Simulation summary

Task: estimate the r²SCAN+rVV10 result for Sc6Li2CdGa3 [Immm].
Answer: density of states within about 0.4 eV of the Fermi level 0.698 states/eV per atom

Q: What does DFT-LDA give for HfAuAl [#216]?
A: The energy of formation is -0.59 eV/atom.

Q: What does rMS-RPBEl give for Sc₂C [#227]?
A: The volume is 18.1 Å³/atom.

Q: What does PET-OMAD-S (machine-learned potential) give for Ir2PdIn2Ga [I4mm]?
A: The volume is 15.9 Å³/atom.

Q: What does PET-OMAD-S+D3(BJ) (machine-learned potential) give for Cu₂GaAlO₄ [#187]?
A: The shear modulus (Hill average) is 63.60 GPa, the Young's modulus (Hill average) is 170.6 GPa, the elastic constant C11 is 269.6 GPa, the elastic constant C12 is 90.52 GPa, the elastic constant C13 is 104.6 GPa and the elastic constant C33 is 555.5 GPa.

Task: estimate the PBEsol+D3(BJ) result for Mg3Te2Se [Immm].
Answer: energy of formation -0.97 eV/atom

Q: What does AM05 give for Ba₂SrHf₃O₉ [#164] (remark: doubtful: it includes the strain energy of another functional's geometry)?
A: The energy of formation is -3.34 eV/atom.

Q: What does HSE06 hybrid DFT give for Mg₆SiAl [#123] (remark: doubtful: it includes the strain energy of another functional's geometry)?
A: The energy of formation is 0.02 eV/atom.